Computed values

cyclo[C(CH2CH3)CCHCHCH]* + O* → cyclo[C(CHCH3)CCHCHCH]* + OH* on Ru(10-15) was studied in rev-vdW-DF2 (remark: not checked against measurements), where its Δ_rE for separately adsorbed species equals 0.06 eV.
the surface reaction Ta(CH3O)3N* → Ta(CH3O)2N* + CH3O* on the N termination of ε-phase TaN(10-11) was studied in r2SCAN+rVV10//rev-vdW-DF2 (remark: this method puts whole depositions too far uphill), where its Δ_rE for separately adsorbed species equals -0.80 eV.